We ran r²SCAN on ordered Si0.5Sn0.5 (Fm-3m) and found that its B0 is 73 GPa.

When YTlSSe (R3m) is calculated with MACE-MPA-0 (machine-learned potential), the B0 is 36 GPa.

We ran PBEsol on Sn2SSe (P4/mmm) and found that its B0 is 58 GPa.

We ran PBEsol on ordered Cd0.5Zn0.5Se (P-4m2) and found that its B0 is 58 GPa.

We ran PET-OMat-S (machine-learned potential) on NbOs2 (Fd-3m) and found that its B0 is 301 GPa.

We ran EAM (force field) on Ag2CuAl9 (P4/mmm) and found that its B0 is 99 GPa.

We ran PBEsol on ordered GaSe0.25S0.75 (Pm) and found that its B0 is 27 GPa.

When In2BSb2As (Imm2) is calculated with PET-MAD-S 1.6 (machine-learned potential), the B0 is 56 GPa.